Computed values

product complex of the gas-phase protolysis Hf(N(CH3)2)3Cp + N2H4 → Hf(N(CH3)2)2(NH2NH)Cp + HN(CH3)2, multiplicity = 1 | r²SCAN-D4//ωB97X-D3(BJ) (remark: not checked against measurements) | ΔH(298 K) relative to separated reactants -56.8 kJ/mol
the aqueous oxidation of the Si-Ge bond of SiH2(GeH3)-GeH3 (a cluster model of SiGe) by Br2, 3 further explicit waters, etchant at 1 mol/L, one-step oxidation | LC-ωPBE-D3(BJ)/SMD//B3LYP-D4 (remark: this method missed its lab check; ωB97M-V's barriers for Ge and SiGe are far above those from measured etch rates) | free energy of activation ΔG_act (25 °C, max. rise from reactants or any prior minimum) 116.9 kJ/mol | common logarithm of the transition-state theory (TST) rate per bond per second in 1 molar etchant at 25 °C -7.7
2H-Se2W (space group P6_3/mmc), selenium vacancy (VSe), spin-polarized, total moment 0 μB at charge state 0 and 1 μB at charge state -1 | r2SCAN (remark: such barriers missed their lab check, and real ones can be far lower) | activation barrier for capture of an electron at charge 0, Marcus model 0.00 eV | hole capture barrier from Marcus theory (initial charge state -1) 1.72 eV
alpha-Al2O3 (space group R-3c), magnesium–zinc complex (MgAl–ZnAl), charge 0, spin 1, about C1 symmetry, nucleus: O with 3 Al at 1.86 to 1.95 Å and 1 Zn at 2.07 Å, 2.55 Å from the atom with the most spin | HSE06 | isotropic part of the ¹⁷O hyperfine tensor -13.2 MHz | anisotropic ¹⁷O hyperfine coupling constant b (A∥ = a + 2b) -11.5 MHz | atomic spin population (Voronoi partitioning) 0.166 electrons | integrated s spin density inside the atomic PAW sphere 0.005 electrons | p-projected spin magnetization within the atom's PAW sphere 0.147 electrons
interstitial oxygen near the interface between amorphous Al2O3 and the underlying amorphous InGaZnO4, depth of 4.4 Å in amorphous InGaZnO4 from interface 1, 2 O neighbor(s) in charge state +2, 2 Ga and 1 Zn neighbor(s) in charge state -2, EF = E_VBM of a-InGaZnO4, referenced to molecular O2 | HISS (remark: one site in one model; the defect moves or rebonds away from this site; not converged with the cell's size; not checked against measurements) | ΔEf, charge state -1 3.05 eV
GaN(10-10) surface with each top-layer Ga capped by one NH2 and each top-layer N by one H, band of the bend of NH bonded to three Ga (the lower in wavenumber of 2 such; one mode per cell) at the reacting site before the step N-H* + HfCl4 → N-HfCl3* + HCl, simulation cell of 1.0 nm² | PBEsol (remark: not checked against measurements; rough, from few k-points) | sum of the two in-plane components of the infrared intensity per cell 250 km/mol
Fe (space group Im-3m), (100) cleavage with P replacing Fe atoms at the fracture plane, 1 P per 4 primitive in-plane unit cells (planar density 3.22 × 10¹⁴ cm⁻²), electrically neutral cell, fracture plane between layers initially 1.39 Å apart | PBEsol (remark: not checked against measurements) | relaxed work of separation W_sep (both surfaces combined) 5.62 J/m2
bare Cu(110) substrate, ordered monolayer of the thiol C4H10S (R-SH → RS* + ½ H2, R = butyl), 3.72 molecules/nm², 1 per cell | rev-vdW-DF2 (remark: this kind of calculation missed its lab check; without the metal adatoms that real thiolates bind; such changes were mostly too negative; a thicker slab binds a little more weakly) | work function difference (coated minus uncoated) -0.78 eV
non-crystalline In-Zn oxide of metal composition In:Zn = 5:1, O atom (neighbours Zn at 1.98 Å (which has 4 O), In at 2.14 Å (5 O), In at 2.15 Å (6 O), In at 2.39 Å (5 O)), quenched structure 3, no defects, broadening of 1 eV, energy axis shifted so the ZnO peak matches experiment | r²SCAN with a full core hole (remark: such values missed their lab check; a learned potential made the glass) | leading-edge position of the O K-edge XAS at σ_abs = 0.25 Mb 531.30 eV | absorption-weighted mean photon energy ⟨E⟩ at the O K edge from 528 to 548 eV 538.37 eV | 1st peak energy in O K-XANES (of 4 peaks) 533.1 eV | O K-edge absorption peak energy (2nd of 4 peaks) 535.3 eV | O K-edge XANES peak position (peak 3 of 4) 538.4 eV | photon energy of the 4th of 4 absorption maxima at the oxygen K edge 543.1 eV
monoclinic Ga2O3, hafnium–zinc complex (HfGa–ZnGa), charge +1, spin 1/2, on the Ga site with 4 O at a mean 1.84 Å and the Ga site with 6 O at a mean 2.00 Å, about C1 symmetry, nucleus: Zn with 4 O at 1.90 to 1.98 Å, part of the defect, 1.98 Å from the atom with the most spin | DD-PBE0 on HSE06 geometries (remark: the isotropic part lacks core polarization) | a_iso(⁶⁷Zn) -10.5 MHz | axial hyperfine parameter b(⁶⁷Zn) (where A∥ = a + 2b) -1.12 MHz
isolated Au atom adsorbed on the basal plane of single-layer 1T-HfSe2 | r²SCAN+rVV10 (remark: this method missed its lab check on barriers; may depend on the cell and k-mesh) | lowest hopping diffusion barrier 0.175 eV
monoclinic HfO2(-111) hydroxylated to 2.3 bridged and 2.3 terminal OH groups/nm², surface O atom (bonded to Hf, and to Hf of the adsorbate; level with the adsorbate-free surface's top heavy atom) beside the adsorbed product of the step O-H* + O-Hf(OtBu)3* → (O)2Hf(OtBu)2* + tBuOH (earlier: Hf(OtBu)4 binds at O-H and loses OtBu as tBuOH), coverage = 0.76/nm2 | PBEsol ΔSCF on r²SCAN+rVV10 geometries (remark: its lab check passed, but had no case like this; the product may have lower forms) | O 1s BE (vs. E_vac of the adsorbate-free surface, one-point calibration to experiment) 534.63 eV | O 1s core-level shift with respect to the substrate line -0.72 eV
O3PbZr (space group Pbam), aluminum atom occupying a lead lattice site (AlPb), at the 4h position with 8 O nearest neighbours, average bond length 2.73 Å | r²SCAN with HSE06 band edges (remark: a further charge may be stable; this method missed its lab check) | lowest stable net charge -1 e
clean rutile TiO2 (110) surface, ordered monolayer of the phosphonic acid C6H6F9O3P (R-PO(OH)2 → RPO3H* + H*, R = 1H,1H,2H,2H-perfluorohexyl, H* on a surface anion), 2.09 molecules/nm², 2 per cell | BEEF-vdW on rev-vdW-DF2 geometries (remark: this kind of calculation missed its lab check; sensitive to the slab's thickness; such changes were mostly too negative) | vacuum level shift ΔE_vac on coating, excluding band bending 0.07 eV
HfZrO4 (space group Pc), Ga on Hf's site next to Ti on Hf's site, polar orthorhombic phase, Hf and Zr in alternate (001) planes, charge 0, spin 1/2, about C1 symmetry, nucleus: Ga with 4 O at 1.90 to 1.97 Å, part of the defect, 2.81 Å from the atom with the most spin | PBEsol on HSE06 geometries (remark: a lower, rearranged state exists) | CQ(⁶⁹Ga) 22.0 MHz | atomic spin population (Voronoi partitioning) 0.000 electrons
Si(100)-(2×1) slab with one NH2 at the same end of every dimer in a row and one H at the opposite end, surface N atom (bonded to 2 H, and to Si of the adsorbate; donating an H bond to N; 1.3 Å above the adsorbate-free surface's top heavy atom) beside reacted Si2H6 (split into H5NSi (with NH2 from the slab, with no bond to the surface) and SiH3 (on Si)), coverage = 0.85/nm2 | r²SCAN ΔSCF on r²SCAN+rVV10 geometries (remark: its lab check passed, but had no case like this; other products may be lower) | N 1s BE (vs. E_vac of the adsorbate-free surface, one-point calibration to experiment) 402.39 eV
antiparallel bilayer of MgCl2 on PtSe2 with its upper layer shifted 5/6 of the cell's long diagonal from AbC CbA stacking, heterostructure strained to a common lattice, labels start at the bottom plane, capital letters mark anions, AbC AcB stacking sits at 1/3 | r²SCAN+rVV10 (remark: not checked against measurements) | E_tot − E_tot(AbC AcB stacking) 32.85 meV per unit cell | interlayer separation measured between the facing planes of atoms 3.564 angstrom | electrostatic potential offset between vacuum plateaus (top minus bottom) 106.8 mV
initially bare Ge(100), with buckled dimers (p(2×2)), after adsorbing 12.5 I per nm², removal of one surface atom as GeI2(g), 1.28 nm² cell | r²SCAN+rVV10 (remark: not checked against measurements; a lower structure may exist; a rebuilt layer, which a real surface needn't reach; an upper bound) | lowest-energy removal cost among the sites examined, any ligands taken off the surface 1.18 eV
free-standing ZrO2 slab (parent phase: tetragonal P42/nmc, orientation: (101), cation layers: 6), Miller indices for a 3.6 × 3.6 × 5.2 Å cell, 1×2 supercell, unpassivated, 2 La_Zr + 1 V_O per 91 Å² cell, dopants in the surface cation layer | r²SCAN on r²SCAN+rVV10 geometries (remark: not checked against measurements) | La dopant formation energy with hexagonal La2O3 as source and monoclinic ZrO2 as sink -1.365 eV per La | doping-induced change in the vacuum level difference (dopant-side surface minus opposite surface) -0.67 eV
dangling bond of O3≡Si• type near the SiO2/Si0.75Ge0.25(001) interface (Si0.75Ge0.25 strained to Si), 3.6 Å into the amorphous SiO2 from interface 2, total charge 0, reaction: Si-H + H2S → Si-SH + H2 | HISS (remark: one path at one site in one model; not checked against measurements) | forward activation energy 2.03 eV
breakdown of SiH(CH3)3* into SiH(CH3)2* and CH3* on an Ru(0001) surface carrying a preadsorbed Cl layer of 5.9 atoms per nm², A = 1.02 nm² | harmonic transition-state theory on RPBE//rev-vdW-DF2 (remark: the barrier may be too high, as the path starts above the reactants' lowest state; any barrier to entering the layer is left out; only an estimate, as no saddle converged; may be too fast, as any rise to the separated fragments isn't counted) | log10(sr) at 300 °C, with sr the reactive sticking coefficient without blocking by the layer -21.1
CH2C(CH2)NH2* → CH2C(CH2)NH* + H* on Al/Cu-terminated η2-CuAl(001) (axes b < c < a) | harmonic transition-state theory on RPBE//rev-vdW-DF2 | log10 of the forward rate coefficient in s⁻¹ at 200 °C 1.4 | log10 of the forward rate coefficient in s⁻¹ at 300 °C 3.3 | log10 of the forward rate coefficient in s⁻¹ at 400 °C 4.7 | common logarithm of the rate constant of the back reaction in s⁻¹ per site, at 300 °C and unit coverages 0.4
Sn-O bond breaking by HF(aq) in SnO2 modeled as a SnF3-OSn(OH)3 cluster, 3 additional explicit water molecules, 1 M etchant, pathway in which the metal first binds the incoming group | ωB97M-V/C-PCM//B3LYP-D4 (remark: this method missed its lab check; the change with temperature is unreliable; the metal has fewer neighbors than in many solids, so may react far more easily than its film; the metal may hold too few waters; ωB97M-V's barriers on metals are below measured ones; forms with a further bridge, which can be much lower, were left out) | common logarithm of the transition-state theory (TST) rate per bond per second in 1 molar etchant at 80 °C 1.9
ordered AlSb0.125As0.875 (space group F-43m), tungsten atom occupying an aluminum lattice site (WAl), ordered alloy, 16e site, first shell of 3 As and 1 Sb atoms, mean neighbour distance 2.49 Å | DD-RSH-CAM | emission linewidth at room temperature for hole capture by the 0 charge state 0.26 eV